PW91 predicts that Cu4Ni(100) surface (C2/m, No. 12) (slab thickness = 10.7 Å) (remark: doubtful: it includes the strain energy of another functional's geometry) has a surface energy of 2.03 J/m2.

PET-MAD-S 1.6 (machine-learned potential) gives Ti3S4(0001) surface (P63/m, No. 176) (slab thickness = 6.7 Å) a surface energy of 0.95 J/m2.

PBEsol gives NbTi3CN3(11-20) surface (R3m, No. 160) (slab thickness = 7.6 Å) a surface energy of 3.10 J/m2.

PBEsol predicts that hexagonal close-packed Lu(11-20) surface (slab thickness = 8.8 Å) (remark: doubtful: it includes the strain energy of another functional's geometry) has a surface energy of 1.26 J/m2.

r2SCAN gives Pt2Si(10-10) surface (P-62m, No. 189) (slab thickness = 22.5 Å) a surface energy of 1.53 J/m2.

PBEsol gives the (11-20) surface of VSiC2 (R3m) (4.6 Å film) a surface energy of 2.30 J/m2.

PET-OMAD-S (machine-learned potential) predicts that GeTiO4(100) surface (Cmmm, No. 65) (slab thickness = 16.2 Å) has a surface energy of 0.70 J/m2.

PBE predicts that cubic double perovskite NbYBa2O6(110) surface (slab thickness = 6.0 Å) has a surface energy of 1.11 J/m2.

PBE gives beta-La(311) surface (slab thickness = 10.8 Å) (remark: doubtful: it includes the strain energy of another functional's geometry) a surface energy of 0.83 J/m2.

PET-OMAD-S (machine-learned potential) gives HfSi(11-20) surface (P63/mmc, No. 194) (slab thickness = 3.7 Å) a surface energy of 1.61 J/m2.

MACE-MPA-0 (machine-learned potential) gives CdPd2La2(101) surface (P4/mbm, No. 127) (slab thickness = 7.0 Å) a surface energy of 0.90 J/m2.

PBE predicts that BiGa(001) surface (P4/nmm, No. 129) (slab thickness = 14.1 Å) (remark: doubtful: it includes the strain energy of another functional's geometry) has a surface energy of 0.12 J/m2.

SevenNet-l3i5 (machine-learned potential) predicts that the (11-20) surface of Ga5Sb4Bi (R3m) (4.4 Å film) has a surface energy of 0.34 J/m2.

PET-OMAD-S (machine-learned potential) gives the (001) surface of ScGaN2 (Fd-3m) (6.5 Å film) a surface energy of 1.03 J/m2.

SevenNet-l3i5 (machine-learned potential) gives AlFeF5(100) surface (Immm, No. 71) (slab thickness = 7.2 Å) a surface energy of 0.56 J/m2.

SevenNet-0 (machine-learned potential) gives the (10-10) surface of CoAl (R-3m) (5.5 Å film) a surface energy of 1.93 J/m2.

PBE gives the (010) surface of W3Mo (Immm) (6.7 Å film) (remark: doubtful: it includes the strain energy of another functional's geometry) a surface energy of 3.37 J/m2.

SevenNet-0 (machine-learned potential) predicts that the (11-20) surface of HfSiC2 (P3m1) (5.0 Å film) has a surface energy of 2.14 J/m2.

r2SCAN gives B2 RhSc(110) surface (Pm-3m, No. 221) (slab thickness = 6.8 Å) a surface energy of 1.79 J/m2.

SevenNet-0 (machine-learned potential) predicts that rock-salt HfN(110) surface (slab thickness = 9.6 Å) has a surface energy of 2.14 J/m2.

r²SCAN+D3(BJ) predicts that Ge5SiC2(11-20) surface (P3m1, No. 156) (slab thickness = 5.4 Å) (remark: doubtful: it includes the strain energy of another functional's geometry) has a surface energy of 0.97 J/m2.

r²SCAN+rVV10 gives NiFe2CrTi4(11-20) surface (R3m, No. 160) (slab thickness = 8.5 Å) (remark: doubtful: it includes the strain energy of another functional's geometry) a surface energy of 2.90 J/m2.

PET-OMat-S (machine-learned potential) predicts that Al3Co(11-20) surface (R-3m, No. 166) (slab thickness = 4.2 Å) has a surface energy of 1.37 J/m2.

PBE predicts that WLa2O6(11-20) surface (R-3, No. 148) (slab thickness = 6.4 Å) has a surface energy of 0.58 J/m2.

PBEsol gives Mo2WSi6(001) surface (C222, No. 21) (slab thickness = 13.2 Å) a surface energy of 2.20 J/m2.

MACE-MPA-0 (machine-learned potential) gives PdFe2Ru(110) surface (P4/mmm, No. 123) (slab thickness = 4.2 Å) (remark: not the ground state) a surface energy of 1.69 J/m2.

LDA gives zinc-blende InP(110) surface (F-43m, No. 216) (slab thickness = 16.6 Å) (remark: doubtful: it includes the strain energy of another functional's geometry) a surface energy of 0.82 J/m2. Measurements on it find a surface energy of 0.86 J/m² (single crystal, (110) face, indentation bend fracture).

PBEsol predicts that the (11-20) surface of CdZnSeTe (R3m) (4.3 Å film) has a surface energy of 0.28 J/m2.

PBEsol gives CuAgS(010) surface (Cmcm, No. 63) (slab thickness = 13.4 Å) a surface energy of 0.42 J/m2.

PBEsol gives the (010) surface of PtNiGeSi (P21/m) (7.1 Å film) a surface energy of 1.69 J/m2.

MACE-MPA-0 (machine-learned potential) gives beta-Co(111) surface (slab thickness = 6.0 Å) a surface energy of 2.26 J/m2. In experiments on Co (Fm-3m), the mean surface energy is 1.95 J/m² (solid at melting point).

r2SCAN predicts that zinc-blende GaAs(110) surface (slab thickness = 10.1 Å) (remark: doubtful: it includes the strain energy of another functional's geometry) has a surface energy of 0.72 J/m2. When the (110) surface of GaAs (F-43m) is measured, the surface energy is 0.73 J/m² (single crystal, (110) face, indentation bend fracture).